Compound  Case  Functional  Remark  Result
low-density non-crystalline InGaZnO4 (mass density 4.75 g/cm³)  O atom (of a hydroxyl; neighbours Ga at 1.97 Å (which has 4 O), In at 2.24 Å (5 O), Zn at 2.31 Å (5 O); H at 0.966 Å; 0.97 Å from the defect) at interstitial H (charge +1; as a hydroxyl; nearest metals Ga at 2.4 Å, In at 2.6 Å, Zn at 2.8 Å, Ga at 3.2 Å and Zn at 3.3 Å)  r2SCAN ΔSCF  a learned potential made the glass; without the cell's charged background, about 0.2 eV higher per unit of positive charge  O 1s BE shift vs. mean O BE of the defect-free film 1.90 eV
O vacancy with added NH near the a-HfO2/a-InGa3Zn2O8 interface  distance from interface 1 into the amorphous InGa3Zn2O8: 0.7 Å  TASK  one site in one model; a metastable level in HSE06; the glass itself may hold the carrier; the passivant doesn't stay bonded at the defect; includes a wider rearrangement of the stack; the same calculation in HSE06 missed its lab check  E(+2/+1) − EV, with EV of amorphous InGa3Zn2O8 1.99 eV
surface-bound WO2I on silicon-terminated tetragonal WSi2(112)  -  detailed balance with unit sticking on rev-vdW-DF2  this method missed its lab check on binding energies  desorption rate constant at 200 °C, log10(k/s⁻¹) -33.6; desorption rate constant at 300 °C, log10(k/s⁻¹) -24.4; desorption rate constant at 400 °C, log10(k/s⁻¹) -18.0
bixbyite In2O3  point defect N_i, charge 0, C1 symmetry, local vibrational mode: the highest of 3, mainly a stretch of O-N  HSE06 at r2SCAN's lattice  its lab check passed, but had no case like this  wave number within the harmonic approximation 1255 1/cm